{"compound": "HfPt₃Si₄", "space_group": "Pm", "method": "PBEsol", "density [g/cm³]": 11.33, "mean distance to the nearest neighbour [Å]": 2.458, "lattice constant a [Å]": 5.396, "lattice constant b [Å]": 3.568, "lattice constant c [Å]": 6.889, "β of the conventional cell [°]": 104.4}
{"compound": "MoOs₃", "space_group": "Pmmn", "system": "+1.5% isotropic strain within the (100) plane", "method": "PET-OMAD-S (machine-learned potential)", "energy relative to the unstrained cell [meV/atom]": 13.75, "mean in-plane stress, positive in tension [GPa]": 9.503}
{"compound": "PtTa₂O₆", "space_group": "P4₂/mnm", "method": "rSCAN", "remark": "doubtful: it includes the strain energy of another functional's geometry", "energy of formation [eV per atom]": -2.31}
{"compound": "GdHgAsO", "space_group": "P4/nmm", "method": "MACE-MPA-0 (machine-learned potential)", "volume [Å³ per atom]": 19.4}
{"compound": "HfPtVS₆", "space_group": "P312", "method": "r2SCAN+D3(BJ)", "remark": "doubtful: the average over energy may be far from the value at the Fermi level itself, and can even change the other way", "density of states within about 0.4 eV of the Fermi level [states/eV per atom]": 0.311}
{"compound": "TaNb₂WSe₈", "space_group": "Imm2", "method": "r2SCAN+rVV10", "density of states within about 0.4 eV of the Fermi level [states/eV per atom]": 0.567}
{"compound": "YBa₂Ag₃O₆", "space_group": "P4/mmm", "system": "external pressure of 8 GPa", "method": "optB88-vdW", "density of states within about 0.4 eV of the Fermi level [states/eV per atom]": 0.105}
{"compound": "Pb₃Hg₂Se₂Te₃", "space_group": "R3m", "method": "PET-OMat-S (machine-learned potential)", "lowest optical phonon at the zone centre (negative if imaginary) [cm⁻¹]": -41.64}
{"compound": "C₁₄H₄S₁₂", "space_group": "P2₁", "system": "uniaxial strain ε = -1.6% along [100]", "method": "r2SCAN+D3(BJ)", "remark": "doubtful: the cell isn't fully relaxed", "computed smallest direct gap [eV]": 1.363}
{"compound": "C₂H₄P₄", "space_group": "Cc", "method": "r2SCAN+D3(BJ)", "computed band gap [eV]": 2.17}
{"compound": "ZrPtGe", "space_group": "Pnma", "system": "-0.5% isotropic strain within the (001) plane", "method": "PET-OMat-S (machine-learned potential)", "energy relative to the unstrained cell [meV/atom]": 0.788, "mean in-plane stress, positive in tension [GPa]": -1.465}
{"compound": "Ge₃Si₆C₅", "space_group": "R3m", "system": "external pressure of 3 GPa", "method": "r2SCAN+rVV10", "volume [Å³ per atom]": 12.5}
{"compound": "ZrMn₄In", "space_group": "F4̄3m", "system": "UUDD spin arrangement", "method": "LDA", "remark": "doubtful", "net moment [μB per atom]": 0.00}
{"compound": "Al₂TeSe₄", "space_group": "C2/m", "system": "constrained to the Ga₂TeSe₄ lattice", "method": "PBEsol+D3(BJ)", "computed band gap [eV]": 1.23}
{"compound": "C4Br2F6Te", "space_group": "C2/c", "system": "at 3 GPa", "method": "CAM-B3LYP+SOC", "computed smallest direct gap [eV]": 6.115}
{"compound": "Ni₃Ag", "space_group": "Pmm2", "method": "PET-OMat-S (machine-learned potential)", "energy of formation [eV per atom]": 0.24}
{"compound": "Nb₂RuCo₃", "space_group": "R3̄m", "system": "-1.5% isotropic strain within the (0001) plane", "method": "r2SCAN", "density of states within about 0.2 eV of the Fermi level [states/eV per atom]": 1.401, "energy relative to the unstrained cell [meV/atom]": 8.256, "mean in-plane stress, positive in tension [GPa]": -6.649}
{"compound": "RuCoPt₂Al₆", "space_group": "P3m1", "method": "SG4", "volume [Å³ per atom]": 15.1}
{"compound": "Nb₂Co", "space_group": "P3̄m1", "system": "-3% biaxial (0001) strain at constant perpendicular cell length", "method": "r2SCAN", "net moment [μB per atom]": 0.41}
{"compound": "Ti₃Mg", "space_group": "Pm3̄m", "method": "r2SCAN", "remark": "without LO-TO splitting", "top optical phonon [cm⁻¹]": 306}
{"compound": "MnFeGe", "space_group": "Pmmn", "system": "+1.6% biaxial strain in the (001) plane", "method": "optB88-vdW", "net moment [μB per atom]": 1.60}
{"compound": "AlIn3Br12", "space_group": "C2", "method": "rev-vdW-DF2", "volume [Å³ per atom]": 30.4}
{"compound": "Li5PSe", "space_group": "P4/mmm", "method": "HSE06", "remark": "doubtful", "hole mass (harmonic mean over directions) [m_e]": 0.440}
{"compound": "As4Se2S3", "space_group": "C2/c", "system": "-2.4% uniaxial strain along [100]", "method": "revPBE0", "remark": "doubtful", "extinction coefficient at 589 nm": 0.001}
{"compound": "ZrNiSb", "space_group": "Cmcm", "method": "SCAN+rVV10", "density of states within about 0.2 eV of the Fermi level [states/eV per atom]": 0.612}
{"compound": "CoAsO₄", "space_group": "P2/m", "method": "rev-vdW-DF2", "energy of formation [eV per atom]": -1.25}
{"compound": "LaTlS₂", "space_group": "Imma", "method": "HSE06", "remark": "doubtful: it includes the strain energy of another functional's geometry", "energy relative to the R-3m order [meV/atom]": 129.8}
{"compound": "Zr4C2SbS", "space_group": "P-6m2", "method": "WC", "remark": "doubtful: it includes the strain energy of another functional's geometry", "energy of formation [eV per atom]": -1.20}
{"compound": "ordered Ca₀.₅Sr₀.₅TiO₃", "space_group": "I4̄2m", "system": "external pressure of 4 GPa", "method": "rMS-RPBEl", "computed smallest direct gap [eV]": 2.645}
{"compound": "TlCdSbBr₆", "space_group": "P312", "method": "LDA", "hole mass (harmonic mean over directions) [m_e]": 2.002}
{"compound": "Li₂RuBr₆", "space_group": "R3̄", "method": "PBEsol+SOC", "net moment [μB per atom]": 0.22}
{"compound": "CoAl₂Si₂", "space_group": "C2/m", "method": "SCAN", "remark": "doubtful: it includes the strain energy of another functional's geometry", "energy of formation [eV per atom]": -0.25}